| compound | space group | system | theory | remark | sulfur-33 hyperfine interaction principal value closest to zero [MHz] | ³³S A-tensor eigenvalue with the middle absolute value [MHz] | ³³S A-tensor eigenvalue with the largest absolute value [MHz] |
|---|---|---|---|---|---|---|---|
| C | Fd-3m | S on C's site next to S on C's site, charge -1, spin 1/2, about Cs symmetry, nucleus: S with 6 C at 1.66 to 2.10 Å and 1 S at 2.35 Å, part of the defect and with the most spin | HSE06 hybrid DFT | the isotropic part lacks core polarization | 222 | 223 | 307 |